Formula & System & Theory & Remark & Result \\
\hline
4H-SiC & Nb(C) center, polytype 4H, C k-site, charge state +2, 1 unpaired e⁻, Nb relaxed off-site, carrier scattering excluded, direction-averaged & r2SCAN + T-matrix and Boltzmann transport & this method missed its lab check on dopants that give free carriers; the defect's scattering is probably a little low; leaves out scattering by the defect's spin or reorientation & lattice heat conductivity for 1 × 10¹⁷ defects per cubic centimetre at 300 K 425 W/mK; lattice thermal conductivity (LTC) with 1 × 10^18 defects/cm^3 at T = 300 K 395 W/mK; phonon contribution to the thermal conductivity at 300 K with 1 × 10¹⁹ defects per cm³ 285 W/mK; lattice contribution to the thermal conductivity at 300 K with 1 × 10²⁰ defects per cm³ 135 W/mK \\
α-Al2O3 & W(Al) center, charge +3, defect conc. 1E20 cm-3, w/o free-carrier scattering & r2SCAN + T-matrix and Boltzmann transport & this method missed its lab check on dopants that give free carriers; the defect's scattering is probably a little low & in-plane (⊥ c) lattice thermal conductivity at 300 K 23.2 W/mK; κ_ph(300 K) along c 24.1 W/mK \\
w-AlN & Ta(i) center, charge state +5, free-carrier scattering neglected, directionally averaged & PBEsol (partly with r2SCAN force constants) + T-matrix and Boltzmann transport & the same calculation in r2SCAN missed its lab check on dopants that give free carriers; the defect's scattering is probably a little low & lattice heat conductivity for 1 × 10¹⁷ defects per cubic centimetre at 300 K 310 W/mK; lattice thermal conductivity (LTC) with 1 × 10^18 defects/cm^3 at T = 300 K 288 W/mK; phonon contribution to the thermal conductivity at 300 K with 1 × 10¹⁹ defects per cm³ 193 W/mK; lattice contribution to the thermal conductivity at 300 K with 1 × 10²⁰ defects per cm³ 64.1 W/mK \\